DFT results

r2SCAN on r2SCAN+rVV10 geometries gives a Cl atom (in CH3AlCl; bonded to Al, and to Ni of the surface) of reacted AlMe2Cl (split into CH3AlCl (on Ni and Si) and CH3 (on Si)) on bare Pnma-NiSi(010) (shortest cell edge along b) (adsorbed at an areal density of 0.89/nm²) (remark: the thin slab distorts; the surface is metastable, as it has a lower form; other products may be lower) a ground-state QTAIM charge of Cl of -0.78 e, a q_Bader(Cl) with the core hole (hole charge included) of -0.10 e and an adsorbate's uptake of Bader electrons in response to core ionisation (overstates the charge transfer) of 0.49. r2SCAN on r2SCAN+rVV10 geometries gives a Cl atom (bonded to Mo; one of 2 alike) of intact adsorbed MoO2Cl2 on dimerized Si(100) (2×1) with a monolayer of F, one on each dimer atom (adsorbed at an areal density of 0.85/nm²) (remark: a bond of the surface opens) a ground-state QTAIM charge of Cl of -0.44 e. r2SCAN on r2SCAN+rVV10 geometries predicts that a Cl atom (bonded to Bi; one of 3 alike) of gaseous bismuth trichloride (BiCl3) (isolated molecule) has a ground-state QTAIM charge of Cl of -0.52 e and a q_Bader(Cl) with the core hole (hole charge included) of 0.12 e. r2SCAN on r2SCAN+rVV10 geometries predicts that a Cl atom (in Cl2Sn; bonded to Sn) of reacted SnCl4 (split into Cl2Sn (on Ru) and 2 × Cl (on Al and Ru)) on bare RuAl (110) substrate (adsorbed at an areal density of 1.00/nm²) (remark: other products may be lower; a charge-transfer final state, so the main line may lie higher) has a q_Bader(Cl) with the core hole (hole charge included) of 0.03 e and an adsorbate's uptake of Bader electrons in response to core ionisation (overstates the charge transfer) of 0.76.